Relaxed structures from a DFT study of N on O's site next to N on O's site in LaAlO3 (R-3c)

They can include metastable forms and reference structures, such as a clean host or a free molecule. Learned potentials proposed many of the starting structures, and made any amorphous part.

A periodic cell (Al32La32N2O94, charge +2, net moment 2 μB), relaxed in DD-r2SCAN (22.6% exact exchange):
160
Lattice="0 0 -13.0462 0 -12.3347 4.3487 -10.6821 6.1673 4.3487" pbc="T T T"
Al -0.007 -6.177 -10.859
La -0.11 -0.131 -9.899
La -2.662 -4.631 -9.781
O -0.108 -4.649 -9.758
O -3.945 -2.422 -9.781
O -1.287 -2.266 -9.815
La -5.345 0.011 -9.776
O -2.761 -0.029 -9.774
O -6.606 2.193 -9.776
Al -5.338 -3.081 -8.688
Al -2.671 1.536 -8.701
O -1.411 -8.565 -7.63
O -2.542 -6.148 -7.63
O -4.068 -3.946 -7.596
O -1.386 -3.707 -7.593
La -2.713 -1.557 -7.613
La -8.008 -1.527 -7.599
O -5.223 -1.54 -7.607
O -6.75 0.67 -7.587
O -1.421 0.663 -7.564
O -4.08 0.875 -7.627
O -7.912 3.087 -7.631
La -5.352 3.065 -7.625
O -9.417 5.307 -7.587
Al -0.106 -9.236 -6.549
Al -2.671 -4.623 -6.522
Al -0.129 -0.061 -6.456
Al -5.34 -0.007 -6.519
Al -7.999 4.619 -6.523
O -1.328 -10.119 -5.464
O -3.954 -9.938 -5.456
La -2.71 -7.707 -5.452
O -6.618 -5.302 -5.451
O -3.918 -0.672 -5.458
O -5.446 -7.72 -5.431
O -0.137 -7.727 -5.423
O -9.275 -5.509 -5.429
O -3.938 -5.521 -5.444
O -1.266 -5.299 -5.449
O -8.14 -3.101 -5.409
La -5.337 -3.085 -5.43
O -2.796 -3.101 -5.415
La -0.001 -3.129 -5.422
O -6.612 -0.887 -5.425
O -1.251 -0.929 -5.383
O -9.298 -0.705 -5.409
La -8.008 1.525 -5.444
O -5.434 1.52 -5.424
La -2.715 1.545 -5.425
O -9.285 3.744 -5.44
Al -5.339 -6.17 -4.36
Al -0.001 -6.158 -4.356
Al -10.677 3.078 -4.351
Al -8.007 -1.561 -4.324
Al -2.679 -1.555 -4.334
Al -5.338 3.068 -4.35
O -2.597 -9.232 -3.259
O -6.743 -6.843 -3.288
O -1.405 -6.825 -3.25
La -7.991 -4.654 -3.314
O -5.219 -4.621 -3.29
La -2.675 -4.621 -3.263
O -4.086 -2.187 -3.273
La -10.68 -0.003 -3.263
O -7.912 -0.006 -3.26
La -5.343 -0.004 -3.261
O -2.55 0 -3.268
O -4.068 2.207 -3.255
O -6.742 2.399 -3.269
La -7.984 4.542 -3.273
O -10.529 4.734 -3.326
O -4.083 -7.031 -3.241
O -10.563 -4.619 -3.25
O -6.737 -2.421 -3.242
O -1.431 -2.434 -3.223
O -9.414 2.234 -3.243
La -0.165 -9.056 -3.146
O -9.375 -2.274 -3.148
Al -2.707 -7.689 -2.158
Al -5.317 -3.079 -2.188
Al -0.005 -3.077 -2.186
Al -8.015 1.536 -2.174
Al -2.671 1.536 -2.18
O -0.058 -10.788 -1.178
O -3.949 -8.58 -1.076
O -6.601 -8.429 -1.12
O -1.291 -8.367 -1.071
O -8.01 -6.186 -1.057
La -5.293 -6.232 -1.126
O -2.79 -6.169 -1.076
O -6.55 -3.972 -1.115
O -1.244 -3.973 -1.063
O -3.911 -3.744 -1.125
La -7.982 -1.489 -1.07
O -5.459 -1.549 -1.067
La -2.666 -1.544 -1.098
O -0.101 -1.541 -1.093
O -9.287 0.659 -1.091
O -3.938 0.656 -1.086
O -6.625 0.852 -1.099
O -8.132 3.087 -1.089
La -5.335 3.076 -1.085
N -9.424 -3.943 -0.814
Al -7.688 -4.656 0.007
Al -2.681 -4.625 -0.003
Al -5.34 0.006 0
N -9.583 -4.684 0.203
O -9.455 4.008 1.014
La -0.005 -12.326 1.118
O -1.389 -9.938 1.055
O -5.238 -7.714 1.076
La -2.671 -7.713 1.097
O -1.415 -5.496 1.109
O -4.115 -5.282 1.061
O -7.766 -3.097 1.079
O -2.577 -3.081 1.073
La -5.27 -3.039 1.118
O -9.4 -0.871 1.085
O -4.074 -0.854 1.11
O -1.414 -0.679 1.06
O -6.738 -0.637 1.098
La -8.005 1.546 1.097
La -2.703 1.541 1.076
O -10.562 1.553 1.069
O -5.229 1.562 1.061
O -6.776 3.749 1.124
O -6.807 -5.562 1.204
Al -5.335 -6.183 2.194
Al -2.689 -1.558 2.164
Al -7.993 -1.542 2.176
Al -5.35 3.082 2.171
O -9.218 -6.731 3.082
O -1.257 -11.458 3.246
O -3.92 -6.832 3.235
O -9.271 2.422 3.224
O -2.785 -9.259 3.255
La -0.003 -9.249 3.253
O -6.563 -7.081 3.307
O -1.27 -7.058 3.257
La -7.974 -4.577 3.331
O -5.452 -4.63 3.282
O -9.282 -2.414 3.254
O -6.608 -2.195 3.279
La -10.674 0.035 3.291
O -8.137 -0.002 3.275
La -8.004 4.616 3.255
Al -8.002 -7.697 4.328
Al -2.673 -7.702 4.333
Al -8.009 1.543 4.346
Al -10.674 -3.081 4.353
O -4.078 -8.361 5.422
O -7.914 -6.152 5.405
La -5.338 -6.168 5.433
O -9.419 -3.956 5.444
O -6.753 -3.742 5.435
O -10.561 -1.538 5.431
O -9.42 0.878 5.439
La -10.68 3.06 5.416
Al -8.015 -4.626 6.525
Al -10.679 -6.167 8.686

A periodic cell (Al32La32N2O94, charge +4), relaxed in r2SCAN:
160
Lattice="0 0 -13.1111 0 -12.3986 4.3704 -10.7375 6.1993 4.3704" pbc="T T T"
O -1.256 -0.755 -11.898
Al 0.001 -6.185 -10.908
Al -2.661 -1.551 -10.903
La -0.009 -0.016 -9.926
La -0.002 -9.3 -9.79
La -2.664 -4.667 -9.833
O -0.068 -4.687 -9.782
O -1.406 -2.379 -9.76
O -4.111 2.256 -9.761
La -8.038 4.632 -9.818
O -2.643 -0.034 -9.706
Al -5.341 -3.088 -8.729
Al -8.049 1.547 -8.739
Al -10.732 6.197 -8.723
O -1.247 -8.505 -7.726
O -2.602 -6.176 -7.693
La -0.002 -6.209 -7.656
O -3.946 -3.843 -7.71
La -2.788 -1.628 -7.678
O -5.305 -1.529 -7.674
O -6.6 0.814 -7.739
O -7.97 3.139 -7.704
La -5.383 3.105 -7.654
La -2.685 -10.843 -7.645
La -5.328 -6.232 -7.626
O -6.645 -3.86 -7.553
La -8.017 -1.507 -7.622
La -10.731 3.09 -7.634
O -3.928 -8.519 -7.534
O -1.257 -3.842 -7.516
O -9.292 0.803 -7.51
O -3.885 0.759 -7.511
Al -8.054 -4.667 -6.532
Al -2.681 -4.655 -6.549
Al -0.242 -0.319 -6.507
Al -5.367 -0.009 -6.544
Al -8.05 4.646 -6.549
O -4.091 -5.499 -5.594
O -6.839 -0.76 -5.603
O -9.457 3.848 -5.563
O -1.394 -10.1 -5.523
La -2.72 -7.724 -5.486
O -8.142 -3.127 -5.454
O -1.559 -0.788 -5.521
La -8.052 1.512 -5.477
O -5.449 -7.8 -5.411
O -0.077 -7.745 -5.447
O -6.783 -5.457 -5.382
O -1.406 -5.431 -5.383
La -0.021 -3.213 -5.408
La -5.367 -3.115 -5.45
O -2.783 -3.147 -5.4
O -9.5 -0.826 -5.363
O -5.393 1.516 -5.424
La -2.8 1.554 -5.43
O -6.766 3.806 -5.41
O -4.174 -0.847 -5.344
Al -2.696 -10.826 -4.361
Al -5.365 -6.199 -4.362
Al -8.052 -1.552 -4.369
Al -10.734 3.072 -4.376
Al -5.337 3.079 -4.375
Al -2.73 -1.575 -4.327
La -0.144 -9.038 -3.36
O -5.252 -4.608 -3.359
O -6.586 -2.264 -3.406
O -9.303 2.319 -3.366
O -2.655 -9.248 -3.338
O -9.319 -6.93 -3.317
O -3.964 -6.937 -3.326
La -8.045 -4.651 -3.345
O -10.669 -4.632 -3.291
La -2.701 -4.65 -3.269
O -1.255 -2.304 -3.35
O -7.984 0.004 -3.289
La -5.372 -0.019 -3.259
O -2.648 0.008 -3.281
La -7.908 4.398 -3.327
O -10.653 4.656 -3.322
O -1.295 -6.901 -3.163
O -6.607 2.306 -3.161
O -1.081 -11.454 -3.084
O -6.641 -6.923 -3.136
O -9.289 -2.343 -3.148
O -3.921 -2.314 -3.116
La -0.024 -0.058 -3.137
Al -2.708 -7.75 -2.177
Al -10.723 -3.108 -2.174
Al -5.335 -3.091 -2.213
Al 0 -3.099 -2.178
Al -8.059 1.523 -2.177
Al -2.681 1.527 -2.188
O -6.75 -3.864 -1.353
O -4.086 -8.555 -1.188
O -1.417 -3.908 -1.202
O -9.472 0.769 -1.187
O -4.103 0.771 -1.177
O -1.367 -8.681 -1.074
La -5.319 -6.21 -1.108
La -0.002 -6.119 -1.084
La -2.692 -1.555 -1.064
La -8.032 -1.506 -1.108
O -8.195 3.147 -1.097
La -5.325 3.073 -1.067
O -2.718 -6.273 -1.014
O -8.136 -6.205 -0.978
O -9.455 -3.937 -0.964
O -4.108 -3.942 -1.004
O -5.432 -1.57 -1.033
O -0.061 -1.573 -1.048
O -1.404 0.747 -1.017
O -6.805 0.772 -0.991
Al -7.843 -4.527 -0.179
Al -2.674 -4.655 0.014
Al -10.735 0.033 -0.006
Al -5.364 0.011 0.02
O -3.929 -10.026 1.035
O -5.322 -7.732 1.048
O -1.235 -5.365 1.024
O -6.569 -5.315 0.956
O -7.89 -3.063 0.985
O -9.337 -0.761 1.029
O -1.204 -10.161 1.057
La -2.715 -7.732 1.113
La -5.304 -3.069 1.108
O -2.627 -3.066 1.06
O -3.932 -0.715 1.07
La -8.04 1.545 1.103
O -10.643 1.582 1.061
O -5.288 1.582 1.056
O -3.913 -5.439 1.228
O -6.636 -0.728 1.227
O -9.318 3.922 1.183
N -8.989 -5.812 1.31
N -9.511 -4.829 1.379
Al -5.374 -6.199 2.174
Al -8.051 -1.58 2.174
Al -5.369 3.081 2.185
O -6.857 -6.947 3.131
O -9.49 -2.534 3.121
O -6.804 2.278 3.145
O -1.436 -6.99 3.152
O -4.082 -2.32 3.204
O -2.695 -9.33 3.28
O -5.4 -4.674 3.327
O -8.176 -0.079 3.344
La -5.37 0.009 3.271
O -4.135 -7.048 3.357
O -9.654 -6.674 3.417
O -6.773 -2.352 3.36
O -9.476 2.288 3.353
La -7.848 -4.591 3.491
Al -2.67 -7.755 4.363
Al -8.031 -7.734 4.39
Al -10.715 -2.956 4.456
O -9.356 -3.91 5.329
O -6.612 -8.5 5.36
O -10.655 -1.48 5.43
O -7.948 -6.185 5.454
O -9.463 -5.446 7.566

A periodic cell (Al32La32N2O94, charge +3, net moment 1 μB), relaxed in r2SCAN:
160
Lattice="0 0 -13.1111 0 -12.3986 4.3704 -10.7375 6.1993 4.3704" pbc="T T T"
O -1.286 -2.255 -9.859
La -0.16 -0.141 -9.934
O -1.244 -7.082 -9.804
La -2.674 -4.651 -9.828
O -0.104 -4.652 -9.828
O -3.955 -2.421 -9.807
La -5.381 0.008 -9.82
O -2.771 -0.014 -9.836
O -6.622 2.208 -9.789
Al -5.364 -3.098 -8.731
O -1.497 -8.639 -7.679
La -0.002 -6.178 -7.672
O -4.09 0.861 -7.683
La -5.383 3.076 -7.66
La -5.364 -6.199 -7.645
O -2.567 -6.19 -7.648
O -4.095 -3.972 -7.626
O -1.399 -3.725 -7.646
O -5.256 -1.559 -7.628
La -2.735 -1.569 -7.644
La -8.051 -1.533 -7.642
O -6.8 0.65 -7.622
O -1.355 0.682 -7.641
O -7.948 3.095 -7.643
O -9.482 5.32 -7.611
Al -0.157 -9.231 -6.659
Al -2.683 -4.646 -6.552
Al -5.365 -0.006 -6.551
Al -0.123 -0.079 -6.461
Al -8.057 4.649 -6.541
O -1.315 -10.151 -5.478
O -3.963 -9.968 -5.49
O -0.124 -7.761 -5.488
O -5.482 -7.746 -5.459
La -2.736 -7.742 -5.482
O -6.643 -5.312 -5.472
O -1.26 -5.32 -5.477
O -8.166 -3.1 -5.465
La -5.359 -3.097 -5.462
O -2.802 -3.103 -5.459
O -9.295 -0.653 -5.5
O -3.922 -0.65 -5.484
La -8.047 1.54 -5.482
O -5.46 1.556 -5.487
O -9.31 -5.525 -5.43
O -3.948 -5.541 -5.445
La -0.001 -3.156 -5.438
O -6.614 -0.886 -5.414
O -1.257 -0.919 -5.387
La -2.736 1.553 -5.441
O -9.324 3.766 -5.448
Al -2.683 -10.847 -4.385
Al -10.731 -6.193 -4.37
Al -5.367 -6.199 -4.373
Al -8.063 -1.554 -4.366
Al -2.695 -1.567 -4.351
Al -10.728 3.097 -4.373
Al -5.364 3.086 -4.368
La -8.006 -4.67 -3.382
O -2.623 -9.302 -3.252
O -4.119 -7.085 -3.251
O -6.803 -6.853 -3.282
O -1.42 -6.902 -3.299
O -5.253 -4.651 -3.287
La -2.687 -4.648 -3.281
O -9.525 -2.213 -3.313
O -4.137 -2.207 -3.324
O -7.961 -0.012 -3.26
La -5.364 -0.001 -3.288
O -9.472 2.239 -3.252
O -4.094 2.178 -3.29
O -6.781 2.393 -3.306
La -8.023 4.536 -3.274
O -10.57 4.764 -3.332
O -10.597 -4.645 -3.228
O -6.829 -2.458 -3.224
O -1.455 -2.474 -3.233
O -2.563 -0.027 -3.245
La -0.004 0.003 -3.227
La -0.205 -9.128 -3.137
Al -2.723 -7.732 -2.171
Al -5.342 -3.098 -2.195
Al -0.005 -3.096 -2.192
Al -2.682 1.543 -2.189
Al -8.055 1.55 -2.187
O -0.019 -10.83 -1.227
O -3.956 -8.608 -1.056
O -6.629 -8.425 -1.108
O -1.285 -8.409 -1.09
La -5.289 -6.275 -1.13
O -2.788 -6.188 -1.108
O -6.543 -4.002 -1.067
N -9.439 -3.741 -1.118
O -3.901 -3.742 -1.144
La -2.68 -1.552 -1.105
O -5.467 -1.545 -1.1
O -0.104 -1.528 -1.113
La -7.986 -1.426 -1.115
O -9.321 0.678 -1.071
O -3.947 0.679 -1.061
O -6.652 0.856 -1.11
O -8.159 3.109 -1.106
La -5.363 3.087 -1.088
O -8.136 -6.188 -1.003
O -1.227 -3.985 -1.036
N -9.521 -4.448 -0.173
Al -2.69 -4.648 -0.002
Al -10.735 -0.006 -0.009
Al -5.365 -0.001 -0.001
Al -7.652 -4.715 0.054
O -1.404 -10.018 1.021
O -4.159 -5.317 1.031
O -9.526 4.015 0.998
O -5.251 -7.784 1.122
La -2.679 -7.755 1.106
O -1.444 -5.542 1.124
O -7.879 -3.21 1.135
La -5.284 -3.05 1.137
O -2.603 -3.106 1.1
O -9.468 -0.927 1.081
O -4.107 -0.873 1.12
O -6.797 -0.705 1.054
O -1.425 -0.678 1.069
O -10.624 1.532 1.101
La -8.049 1.549 1.11
O -5.284 1.54 1.097
La -2.74 1.546 1.077
O -6.844 3.739 1.156
O -6.854 -5.656 1.254
Al -5.35 -6.226 2.218
Al -0.004 -6.2 2.188
Al -8.052 -1.567 2.184
Al -2.709 -1.565 2.177
Al -5.39 3.097 2.188
O -9.251 -6.766 3.108
O -2.807 -9.28 3.225
O -3.911 -6.834 3.243
O -9.298 2.462 3.232
O -1.25 -11.482 3.282
O -5.465 -4.641 3.28
O -9.323 -2.41 3.303
O -6.632 -2.2 3.28
La -10.726 0.035 3.303
O -8.168 0.014 3.254
La -8.048 4.638 3.276
O -6.566 -7.12 3.377
La -8.005 -4.611 3.38
Al -2.699 -7.735 4.344
Al -8.042 -7.745 4.362
Al -10.722 -3.099 4.377
Al -8.052 1.554 4.364
O -4.144 -8.411 5.415
O -6.793 -3.775 5.443
O -9.494 0.887 5.417
La -10.733 3.078 5.442
O -7.963 -6.202 5.462
O -9.477 -3.994 5.476
O -10.634 -1.562 5.474
Al -8.056 -4.65 6.555
La -10.736 -3.082 7.623

A periodic cell (Al32La32N2O94, charge +2, net moment 2 μB), relaxed in r2SCAN:
160
Lattice="0 0 -13.1111 0 -12.3986 4.3704 -10.7375 6.1993 4.3704" pbc="T T T"
Al -0.007 -6.209 -10.913
O -1.29 -2.266 -9.858
La -0.102 -0.125 -9.943
La -2.676 -4.655 -9.83
O -0.13 -4.675 -9.803
La -5.371 0.009 -9.825
O -2.795 -0.031 -9.819
Al -5.366 -3.097 -8.731
Al -2.685 1.543 -8.745
O -1.42 -8.623 -7.674
O -2.532 -6.178 -7.671
La -2.726 -1.565 -7.652
O -4.102 0.893 -7.657
O -7.931 3.105 -7.671
La -5.378 3.081 -7.663
O -4.091 -3.979 -7.639
O -1.395 -3.711 -7.621
La -8.049 -1.535 -7.637
O -5.231 -1.547 -7.647
O -6.788 0.662 -7.63
O -1.427 0.657 -7.608
O -9.471 0.899 -7.637
O -9.469 5.321 -7.63
Al -0.105 -9.284 -6.581
Al -2.684 -4.647 -6.554
Al -5.367 -0.007 -6.551
Al -8.041 4.642 -6.555
Al -0.13 -0.064 -6.487
O -1.335 -10.188 -5.502
O -3.972 -9.979 -5.479
O -5.496 -7.763 -5.454
La -2.725 -7.749 -5.479
O -3.956 -5.567 -5.48
O -6.649 -5.317 -5.473
O -1.272 -5.315 -5.468
La -5.366 -3.102 -5.457
O -6.644 -0.907 -5.459
O -3.936 -0.663 -5.479
La -8.049 1.534 -5.47
La -2.728 1.553 -5.452
O -9.33 3.747 -5.474
O -0.161 -7.767 -5.449
O -8.203 -3.119 -5.434
O -2.833 -3.119 -5.438
La -0.001 -3.147 -5.448
O -1.257 -0.95 -5.418
O -9.343 -0.695 -5.431
O -5.483 1.526 -5.449
Al -5.367 -6.202 -4.382
Al -0.001 -6.19 -4.377
Al -2.693 -1.564 -4.356
Al -10.733 3.094 -4.373
Al -5.366 3.084 -4.371
Al -8.049 -1.569 -4.345
O -2.596 -9.279 -3.278
O -4.107 -7.078 -3.261
O -6.781 -6.86 -3.295
O -1.412 -6.849 -3.258
La -8.033 -4.676 -3.33
O -10.595 -4.64 -3.269
O -5.223 -4.641 -3.311
La -2.689 -4.645 -3.279
O -6.775 -2.447 -3.263
O -4.11 -2.181 -3.281
La -10.734 -0.004 -3.279
O -7.932 -0.004 -3.279
La -5.371 -0.003 -3.278
O -2.54 0.002 -3.286
O -9.465 2.235 -3.264
O -4.092 2.205 -3.278
O -6.778 2.426 -3.278
La -8.028 4.568 -3.288
O -10.565 4.761 -3.344
La -0.166 -9.102 -3.16
O -1.442 -2.46 -3.244
O -9.426 -2.268 -3.156
Al -2.721 -7.729 -2.168
Al -5.345 -3.094 -2.199
Al -0.005 -3.093 -2.196
Al -8.056 1.544 -2.185
Al -2.684 1.544 -2.19
O -0.078 -10.846 -1.18
O -3.966 -8.639 -1.088
O -6.632 -8.46 -1.12
O -1.295 -8.4 -1.072
La -5.322 -6.267 -1.131
O -8.078 -6.221 -1.061
O -2.824 -6.203 -1.079
O -6.581 -4.011 -1.131
O -1.248 -4.009 -1.074
O -3.928 -3.751 -1.125
O -5.509 -1.56 -1.069
La -2.679 -1.552 -1.103
O -0.123 -1.551 -1.096
La -8.025 -1.499 -1.075
O -9.334 0.648 -1.105
O -3.957 0.643 -1.1
O -6.657 0.868 -1.099
O -8.194 3.102 -1.092
La -5.363 3.091 -1.09
N -9.473 -3.944 -0.821
Al -7.731 -4.682 0.004
Al -2.695 -4.649 -0.002
Al -5.368 0.005 0
N -9.633 -4.695 0.206
O -9.507 4.044 1.026
La -0.004 -12.389 1.124
O -1.399 -9.974 1.068
O -5.244 -7.752 1.08
La -2.685 -7.753 1.104
O -1.425 -5.536 1.11
O -4.138 -5.295 1.074
O -7.789 -3.112 1.08
La -5.296 -3.055 1.123
O -2.571 -3.095 1.077
O -9.448 -0.885 1.084
O -4.097 -0.869 1.11
O -1.423 -0.667 1.073
O -6.775 -0.627 1.112
La -2.716 1.548 1.081
O -10.597 1.562 1.074
La -8.046 1.553 1.103
O -5.236 1.572 1.063
O -6.814 3.757 1.125
O -6.843 -5.601 1.203
Al -5.362 -6.215 2.205
Al -8.035 -1.55 2.187
Al -2.701 -1.565 2.176
Al -5.378 3.098 2.182
O -9.263 -6.755 3.103
O -9.316 2.447 3.246
O -1.261 -11.504 3.269
O -2.822 -9.309 3.273
La -0.003 -9.297 3.269
O -6.595 -7.133 3.315
O -1.274 -7.111 3.264
O -3.938 -6.854 3.257
O -5.501 -4.656 3.301
La -8.016 -4.602 3.346
O -9.327 -2.441 3.263
O -3.963 -2.449 3.275
O -6.641 -2.196 3.299
La -10.729 0.036 3.309
O -8.2 -0.003 3.294
O -6.638 2.188 3.278
La -8.046 4.64 3.271
Al -8.043 -7.737 4.35
Al -2.687 -7.742 4.355
Al -10.729 -3.097 4.376
Al -8.05 1.551 4.368
O -7.935 -6.182 5.428
La -10.736 3.078 5.444
O -4.102 -8.389 5.458
La -5.366 -6.2 5.459
O -9.47 -3.988 5.467
O -6.791 -3.747 5.468
O -10.594 -1.544 5.455
Al -8.057 -4.65 6.557
O -9.32 -5.554 7.647
Al -10.735 -6.199 8.73
